Simulation summary

[MACE-MPA-0 (machine-learned potential)] TiSc4N4P (#8): bulk modulus B = 133 GPa
[r2SCAN+rVV10] Sn2Ag4Na (#166): electronic DOS in a window of about ±0.2 eV centered on the Fermi energy = 0.374 states/eV per atom
[DFT-PBE] Al4Au4ZrBa (#99), at a pressure of 8 GPa: relative change in volume ΔV/V0 = -7.484 %
[DFT-PBE] TiCdCl6, nanosheet, biaxially strained in plane by +2.4%: calculated direct gap Eg,dir = 2.086 eV